Computed values

Q: What does r2SCAN+rVV10 with independent particles and HSE06's gap, at long wavelengths give for iodine(III) chloride (space group P-1, triclinic)?
A: The long-wave birefringence by independent particles is 0.841 and the long-wave refractive index by independent particles is 2.22.

Q: What does r2SCAN with independent particles and HSE06's gap, at long wavelengths give for Cs3Hg6Sn4F23 (space group C2/m)?
A: The long-wave birefringence by independent particles is 0.372 and the long-wave refractive index by independent particles is 1.76.

Q: What does r2SCAN with independent particles and HSE06's gap, at long wavelengths give for Sr4Al6O11Te (space group Cm, monoclinic)?
A: The long-wave birefringence by independent particles is 0.013 and the long-wave refractive index by independent particles is 1.78.

Q: What does r2SCAN+rVV10 with independent particles and HSE06's gap, at long wavelengths give for Cs2PdS2 (space group Immm, orthorhombic)?
A: The long-wave birefringence by independent particles is 0.543 and the long-wave refractive index by independent particles is 2.31.

Q: What does r2SCAN+rVV10 with independent particles and HSE06's gap, at long wavelengths give for germanium monoselenide (space group Cmc2_1, orthorhombic)?
A: The long-wave birefringence by independent particles is 0.296 and the long-wave refractive index by independent particles is 3.52.
Experimentally, GeSe (Pnma) has a refractive index of 4.25 (at 589 nm).

Q: What does r2SCAN with independent particles and HSE06's gap, at long wavelengths give for AcSeBr (space group P21/c)?
A: The long-wave birefringence by independent particles is 0.090 and the long-wave refractive index by independent particles is 2.12.

Task: estimate the r2SCAN+rVV10 with independent particles and HSE06's gap, at long wavelengths result for NaCaTaS4 (space group Pnma, orthorhombic).
Answer: long-wave birefringence by independent particles 0.098 and long-wave refractive index by independent particles 2.15

Q: What does r2SCAN with independent particles and r2SCAN's gap, at long wavelengths give for K2NiP2 (space group Cmcm)?
A: The long-wave birefringence by independent particles is 0.652 and the long-wave refractive index by independent particles is 2.97.

Task: estimate the r2SCAN with independent particles and HSE06's gap, at long wavelengths result for Hg3TiTcO3F7 (space group Pc, monoclinic).
Answer: long-wave birefringence by independent particles 0.489 and long-wave refractive index by independent particles 2.19

Q: What does r2SCAN+rVV10 with independent particles and HSE06's gap, at long wavelengths give for CaCdPCl (space group P-3m1)?
A: The long-wave birefringence by independent particles is 0.083 and the long-wave refractive index by independent particles is 2.47.

Task: estimate the r2SCAN+rVV10 with independent particles and HSE06's gap, at long wavelengths result for chalcopyrite silver aluminium telluride.
Answer: long-wave birefringence by independent particles 0.032 and long-wave refractive index by independent particles 2.72

Task: estimate the r2SCAN+rVV10 with independent particles and HSE06's gap, at long wavelengths result for K5CuAs2 (space group P6_3/mmc, hexagonal).
Answer: long-wave birefringence by independent particles 0.481 and long-wave refractive index by independent particles 2.41

Q: What does r2SCAN+rVV10 with independent particles and HSE06's gap, at long wavelengths give for La4Ge3S12 (space group R3c, rhombohedral)?
A: The long-wave birefringence by independent particles is 0.004 and the long-wave refractive index by independent particles is 2.53.

Task: estimate the r2SCAN with independent particles and HSE06's gap, at long wavelengths result for niobia (space group P4_12_12, tetragonal).
Answer: long-wave birefringence by independent particles 0.062 and long-wave refractive index by independent particles 2.16
In experiments on Nb2O5 (B, C2/c), the refractive index is 2.64 (at 632.8 nm).

Task: estimate the r2SCAN with independent particles and HSE06's gap, at long wavelengths result for Ca3AsCl3 (space group I4132).
Answer: long-wave birefringence by independent particles 0.000

Q: What does r2SCAN with independent particles and HSE06's gap, at long wavelengths give for SnSbSF3 (space group P1, triclinic)?
A: The long-wave birefringence by independent particles is 0.182 and the long-wave refractive index by independent particles is 2.07.

Q: What does r2SCAN with independent particles and HSE06's gap, at long wavelengths give for Sr8Al12O21Te2 (space group Cm, monoclinic)?
A: The long-wave birefringence by independent particles is 0.033 and the long-wave refractive index by independent particles is 1.81.

Q: What does r2SCAN+rVV10 with independent particles and G0W0's gap, at long wavelengths give for NaInTe2 (space group I4/mcm, tetragonal)?
A: The long-wave birefringence by independent particles is 0.295 and the long-wave refractive index by independent particles is 2.77.

Q: What does r2SCAN+rVV10 with independent particles and HSE06's gap, at long wavelengths give for Cs2Ni3S4 (space group Fmmm)?
A: The long-wave birefringence by independent particles is 0.177 and the long-wave refractive index by independent particles is 2.38.

Q: What does r2SCAN+rVV10 with independent particles and r2SCAN+rVV10's gap, at long wavelengths give for KAuHg2H2 (space group Immm, orthorhombic)?
A: The long-wave birefringence by independent particles is 0.811 and the long-wave refractive index by independent particles is 3.07.

Q: What does r2SCAN+rVV10 with independent particles and HSE06's gap, at long wavelengths give for Mg2ZnBN3 (space group R3m, rhombohedral)?
A: The long-wave birefringence by independent particles is 0.049 and the long-wave refractive index by independent particles is 2.05.

Q: What does r2SCAN+rVV10 with independent particles and G0W0's gap, at long wavelengths give for Nb3TeBr7 (space group P3m1, trigonal)?
A: The long-wave birefringence by independent particles is 0.243 and the long-wave refractive index by independent particles is 2.68.

Task: estimate the r2SCAN with independent particles and HSE06's gap, at long wavelengths result for α-stannous oxide (space group P4/nmm, tetragonal).
Answer: long-wave birefringence by independent particles 0.203 and long-wave refractive index by independent particles 2.58
Experimentally, it has a refractive index of 2.78 (at 589 nm).

Task: estimate the r2SCAN with independent particles and HSE06's gap, at long wavelengths result for ZrOSe (space group P2_13, cubic).
Answer: long-wave birefringence by independent particles 0.000 and long-wave refractive index by independent particles 2.76

Q: What does r2SCAN with independent particles and G0W0's gap, at long wavelengths give for In3PO4 (space group P1, triclinic)?
A: The long-wave birefringence by independent particles is 1.533 and the long-wave refractive index by independent particles is 2.94.

Q: What does r2SCAN+rVV10 with independent particles and HSE06's gap, at long wavelengths give for magnesium indium selenide (space group R-3m, rhombohedral)?
A: The long-wave birefringence by independent particles is 0.219 and the long-wave refractive index by independent particles is 2.54.

Task: estimate the r2SCAN with independent particles and HSE06's gap, at long wavelengths result for Ca4AsCl5 (space group P-3m1).
Answer: long-wave birefringence by independent particles 0.008 and long-wave refractive index by independent particles 1.88

Q: What does r2SCAN+rVV10 with independent particles and HSE06's gap, at long wavelengths give for KCuZnS2 (space group I-4m2)?
A: The long-wave birefringence by independent particles is 0.052 and the long-wave refractive index by independent particles is 2.25.

Q: What does r2SCAN+rVV10 with independent particles and HSE06's gap, at long wavelengths give for LaZnSbO (space group P4/nmm, tetragonal)?
A: The long-wave birefringence by independent particles is 0.169 and the long-wave refractive index by independent particles is 3.20.

Task: estimate the r2SCAN with independent particles and HSE06's gap, at long wavelengths result for disodium acetylide (space group I4_1/acd, tetragonal).
Answer: long-wave birefringence by independent particles 0.107 and long-wave refractive index by independent particles 1.63

Task: estimate the r2SCAN+rVV10 with independent particles and G0W0's gap, at long wavelengths result for gallium(III) antimonide.
Answer: long-wave birefringence by independent particles 0.000 and long-wave refractive index by independent particles 3.68
In experiments on it, the refractive index is 3.9.

Task: estimate the r2SCAN with independent particles and HSE06's gap, at long wavelengths result for Ba2MgMoN4 (space group P21).
Answer: long-wave birefringence by independent particles 0.042 and long-wave refractive index by independent particles 2.33